1. monoclinic intermetallic CuZr in Cm, -0.5% equibiaxial strain in (001): GGA-PBEsol volume 16.8 Å³ per atom